| Formula | Symmetry | Case | Method | Result |
|---|---|---|---|---|
| Ba2ZnSn | P21/m | (010) surface, 12.0 Å film | r2SCAN | average nearest-neighbor distance 3.151 Å; slab thickness between the outermost nuclei 9.857 Å; min. internuclear distance 2.822 Å |
| Ba₄SiCl₄(001) slab | C2/m | t_film = 9.7 Å | HSE06 | average nearest-neighbor distance 3.132 Å; slab thickness between the outermost nuclei 7.535 Å; min. internuclear distance 3.053 Å |
| Hf₂RhAu₃(110) slab | P4mm | t_film = 4.9 Å | r2SCAN | average nearest-neighbor distance 2.688 Å; slab thickness between the outermost nuclei 2.751 Å; min. internuclear distance 2.513 Å |
| TaAsO₅(100) slab | P4/n | t_film = 13.3 Å | HSE06 | average nearest-neighbor distance 1.718 Å; slab thickness between the outermost nuclei 13.14 Å; min. internuclear distance 1.598 Å |
| MnB | Cmcm | (001) surface, 17.6 Å film | r2SCAN | average nearest-neighbor distance 1.973 Å; slab thickness between the outermost nuclei 16.24 Å; min. internuclear distance 1.758 Å |
| Ti₂Pd₃(100) slab | Cmcm | t_film = 21.1 Å | r2SCAN | average nearest-neighbor distance 2.626 Å; slab thickness between the outermost nuclei 19.96 Å; min. internuclear distance 2.603 Å |
| YAgS2 | P2/m | (100) surface, 13.0 Å film | HSE06 | average nearest-neighbor distance 2.563 Å; slab thickness between the outermost nuclei 11.44 Å; min. internuclear distance 2.487 Å |
| Ca4AlSn3 | I4/mcm | (101) surface, 10.6 Å film | r2SCAN | average nearest-neighbor distance 2.984 Å; slab thickness between the outermost nuclei 9.222 Å; min. internuclear distance 2.623 Å |
| alpha-uranyl oxide(101̄0) slab | P3̄m1 | t_film = 19.5 Å | HSE06 | average nearest-neighbor distance 2.108 Å; slab thickness between the outermost nuclei 18.39 Å; min. internuclear distance 2.017 Å |
| VMoSi | - | (101̄0)-oriented film, ~12 Å thick, indexed on the ordered crystal's axes, outermost V replaced by Hf | PBEsol | average nearest-neighbor distance 2.461 Å; thickness between the outermost atoms 9.846 Å; shortest interatomic distance between a substituted site and the remainder of the film 2.578 Å |
| Sc6PtCu5 | Cmmm | (010) surface, 13.6 Å film | r2SCAN | average nearest-neighbor distance 2.691 Å; slab thickness between the outermost nuclei 11.61 Å; min. internuclear distance 2.638 Å |
| TaNb2Ru5 | Pbam | (100) surface, 8.1 Å film | r2SCAN | average nearest-neighbor distance 2.559 Å; slab thickness between the outermost nuclei 6.990 Å; min. internuclear distance 2.425 Å |
| ZrNb2Mo | P4/mmm | (110) surface, 4.6 Å film | r2SCAN | average nearest-neighbor distance 2.632 Å; slab thickness between the outermost nuclei 2.224 Å; min. internuclear distance 2.546 Å |
| Ti₂Bi(100) slab | I4/mmm | t_film = 4.1 Å | r2SCAN | average nearest-neighbor distance 2.770 Å; slab thickness between the outermost nuclei 3.090 Å; min. internuclear distance 2.732 Å |
| stannous sulfide | Cmc2₁ | freestanding sheet, 3-layer stack | r2SCAN+rVV10 | average nearest-neighbor distance 2.594 Å; thickness between the outermost atoms 14.42 Å; average interlayer spacing 5.736 Å |
| Sc₆Se₅S(010) slab | C2/m | t_film = 5.7 Å | r2SCAN | average nearest-neighbor distance 2.572 Å; slab thickness between the outermost nuclei 3.995 Å; min. internuclear distance 2.429 Å |
| Nb₄Pt(100) slab | Fmmm | t_film = 3.4 Å | r2SCAN | average nearest-neighbor distance 2.513 Å; slab thickness between the outermost nuclei 1.750 Å; min. internuclear distance 2.414 Å |
| NbPtCu(112̄0) slab | P6̄m2 | t_film = 6.5 Å | r2SCAN | average nearest-neighbor distance 2.588 Å; slab thickness between the outermost nuclei 4.761 Å; min. internuclear distance 2.516 Å |
| Ti3TaRu4 | P4/mmm | (110) surface, 10.9 Å film | r2SCAN | average nearest-neighbor distance 2.594 Å; slab thickness between the outermost nuclei 8.949 Å; min. internuclear distance 2.463 Å |
| HfCu2 | P6/mmm | (11-20) surface, 6.3 Å film | r2SCAN | average nearest-neighbor distance 2.550 Å; slab thickness between the outermost nuclei 4.293 Å; min. internuclear distance 2.451 Å |
| Ti₂Pd₂Sn(0001) slab | R3̄m | t_film = 9.5 Å | r2SCAN | average nearest-neighbor distance 2.651 Å; slab thickness between the outermost nuclei 7.832 Å; min. internuclear distance 2.567 Å |
| Sc₄FeGa(001) slab | C2/c | t_film = 10.6 Å | r2SCAN | average nearest-neighbor distance 2.541 Å; slab thickness between the outermost nuclei 10.01 Å; min. internuclear distance 2.344 Å |
| AuCu₂Zn(100) slab | I4̄m2 | t_film = 3.8 Å | r2SCAN | average nearest-neighbor distance 2.558 Å; slab thickness between the outermost nuclei 1.963 Å; min. internuclear distance 2.524 Å |
| PtNi8 | I4/mmm | (100) surface, 7.5 Å film | PBEsol | average nearest-neighbor distance 2.388 Å; slab thickness between the outermost nuclei 6.043 Å; min. internuclear distance 2.340 Å |